[PBEsol with Hubbard-I f levels] Li2Ce4N4S3 [R3m]: DFT+Hubbard-I bandgap, when zero or bounded by a 4f state = 0.7 eV